Calculated properties

Calculations on randomly distributed substitutional Mn on Ru sites in elemental ruthenium [No. 194] (3.1 per 100 lattice sites, begun with parallel moments) with DFT-PBEsol yield a density of states at the Fermi level of 0.88 states/(eV atom).
Calculations on Ag_i in amorphous HfSiO4 (charge +2, Fermi level at mid-gap, mean over cells' lowest sites) with DFT-r2SCAN (remark: not checked against measurements; a learned potential made the glass) yield a solution energy (against bulk Ag) of 2.97 eV and a solution energy (against a free Ag atom) of 0.10 eV.
With DFT-r2SCAN, we obtain for a Zn atom (bonded to 4 O; 2.16 Å from the defect) at an O vacancy holding one H (charge +1; as H on metal; the missing O was bonded to 1 In and 3 Zn; nearest metals In at 1.8 Å, Zn at 2.1 Å, Zn at 2.2 Å, Zn at 2.2 Å and In at 3.3 Å) in amorphous In-Zn oxide (In:Zn = 1:3) (remark: such values missed their lab check; a learned potential made the glass) a quadrupole coupling C_Q of ⁶⁷Zn of 13.7 MHz and a field-gradient asymmetry η of 0.68.
With DFT-r2SCAN, we obtain for the recoil ejection of SF2 from the surface of F-modified monolayer MoS2 (1.4 F/nm²) (kick along the outward normal to the group SF2 as a whole, which has 3 S-Mo bonds to the surface and whose S lies 1.35 Å below the highest atom, 1.40 nm² cell at 0 K) a mean length of its S-Mo bonds to the surface (before the kick) of 2.44 Å, a mean S-F bond length within the group (before the kick) of 1.71 Å, a total Bader charge of the group (before the kick) of -0.69 e, a Bader charge of the kicked S (before the kick) of 0.54 e and a mean Bader charge of the Mo bonded to it (before the kick) of 1.11 e.
With r²SCAN+rVV10, we obtain for Y+W co-substituted Hf0.5Zr0.5O2 with the tetragonal P42/nmc structure (cation-site fractions: 6.25% Y, 3.12% W) (stress-free, one quasi-random Zr15Hf14Y2WO64 cell) (remark: this method missed its lab check) an energy relative to the polar Pca21 phase of 28.1 meV per formula unit.
With vdW-DF2, we obtain for C2H4 adsorption on the pristine TiN(111) slab with Ti termination (coverage 1.08 per nm², intact) (remark: the same calculation in r2SCAN+rVV10 missed its lab check; at best metastable, as a reacted form is lower in r2SCAN+rVV10) an adsorption energy (negative if bound) of -1.80 eV.
With DFT-PBEsol, we obtain for polar orthorhombic (Pca21) Hf0.5Zr0.5O2 with Si on 6.25% of the cation sites and Ce on 6.25% of the cation sites (stress-free, one quasi-random Hf14Zr14Si2Ce2O64 cell) (remark: not checked against measurements) a Hill bulk modulus of 178 GPa and a Hill shear modulus of 81 GPa.
Calculations on an O atom (bonded to 1 In and 3 Zn; 2.54 Å from the defect) at an O vacancy holding one H (charge -1; as H on metal; the missing O was bonded to 4 Zn; nearest metals Zn at 1.6 Å, Zn at 1.6 Å, Zn at 1.8 Å, Zn at 2.1 Å and Zn at 3.3 Å) in amorphous oxide of In and Zn in the atomic ratio 1:2 with HSE06 on r²SCAN geometries (remark: such values missed their lab check; a learned potential made the glass; it may ionize in a larger cell; metals trap two of the electrons, and in HSE06 such forms are almost never as stable as charge +1) yield a quadrupole coupling C_Q of ¹⁷O of 2.17 MHz.
With r²SCAN+rVV10, we obtain for one triplet O2 molecule in CaMgSi2O6 in the amorphous state (at one cell's lowest site, centred 2.75 Å from the nearest atom of the undisturbed glass, closest contact O to Mg 2.72 Å, at rest) (remark: a learned potential made the glass; the search can miss sites where the gas takes an electron or reacts) a Bader charge of the molecule of -0.06 e, a share of the free molecule's spin that stays on it of 0.98, a bond length in the molecule of 1.222 Å, a largest displacement of an atom of the glass of 0.09 Å and a strain energy of the glass of 0.01 eV.
Calculations on the Mn_Zn defect in IGZO [No. 160] (ordered model, charge +3, 2 unpaired electrons, no free-carrier scattering, 1e20 defects/cm³) with r²SCAN + T-matrix and Boltzmann transport (remark: this method missed its lab check on dopants that give free carriers; the defect's scattering is probably a little low; leaves out scattering by the defect's spin or reorientation; the real, disordered material conducts heat much less well) yield a mean phonon-defect scattering rate from the force-constant change alone (0.5 THz) of 0.12 ns⁻¹, a mean phonon-defect scattering rate from the force-constant change alone (1 THz) of 3.3 ns⁻¹, a mean phonon-defect scattering rate from the force-constant change alone (1.5 THz) of 36 ns⁻¹, a mean phonon-defect scattering rate from the force-constant change alone (2 THz) of 190 ns⁻¹, a mean phonon-defect scattering rate from the force-constant change alone (3 THz) of 99 ns⁻¹ and a mean phonon-defect scattering rate from the force-constant change alone (4 THz) of 130 ns⁻¹.
Calculations on the aqueous cleavage of the Si-O bond of Si(OH)3-OH by water (helped by HF) (3 further explicit waters, etchant at 1 mol/L, associative path) with DLPNO-CCSD(T)/CBS//B3LYP-D4 plus ωB97M-V/SMD solvation (remark: this method missed its lab check) yield a Gibbs energy of the reactant complex relative to the separated reactants (25 °C) of 22.9 kJ/mol, a Gibbs energy of the first transition state relative to the separated reactants (Si-O forms, 25 °C) of 68.9 kJ/mol, a Gibbs energy of the first intermediate relative to the separated reactants (adduct, 25 °C) of 68.3 kJ/mol, a Gibbs energy of the second intermediate relative to the separated reactants (adduct, 25 °C) of 88.5 kJ/mol, a Gibbs energy of the third intermediate relative to the separated reactants (adduct, 25 °C) of 68.0 kJ/mol and a Gibbs energy of the product complex relative to the separated reactants (25 °C) of 20.3 kJ/mol.
With DFT-r2SCAN, we obtain for Cl on C's site next to Mg on Si's site in 4H-SiC [P63mc] (4H polytype, charge -1, on the C site with 4 Si at 1.88 to 1.90 Å and the Si site with 4 C at 1.88 to 1.89 Å) (remark: such values missed their lab check; the frozen core may make Si's shifts 10 to 20% too large) an initial-state Si 2p binding-energy shift from the perfect crystal (mean over 2 atoms 2.8 Å from the defect's centre) of 0.71 eV, an initial-state Si 2p binding-energy shift from the perfect crystal (one atom 3.1 Å from the defect's centre) of -0.97 eV, an initial-state Si 2p binding-energy shift from the perfect crystal (mean over 2 atoms 3.2 Å from the defect's centre) of -0.63 eV and an initial-state Si 2p binding-energy shift from the perfect crystal (mean over 3 atoms 3.8 Å from the defect's centre) of -0.51 eV.